DFT results

Crystal & Space group & System & Theory & Remark & Result \\
\hline
YAG (yttrium aluminium garnet) & - & Ni in an interstitial position (Ni$_{i}$) & r2SCAN & this charge state isn't settled & Bader charge of the Ni atom (defect charge +3) 1.31 e \\
ordered Mg$_{0.25}$Zn$_{0.75}$Se & No. 215 & substitutional Ni impurity at the Mg site (Ni$_{Mg}$), ordered alloy & r2SCAN & - & Bader charge of the Ni atom (defect charge +1) 0.73 e; Bader charge of the Ni atom (defect charge 0) 0.73 e; Bader charge of the Ni atom (defect charge -1) 0.45 e \\
ordered Mg$_{0.5}$Zn$_{0.5}$Se & No. 115 & substitutional Ni impurity at the Zn site (Ni$_{Zn}$), ordered alloy & r²SCAN+rVV10 & - & Bader charge of the Ni atom (defect charge +1) 0.74 e; Bader charge of the Ni atom (defect charge 0) 0.75 e; Bader charge of the Ni atom (defect charge -1) 0.45 e \\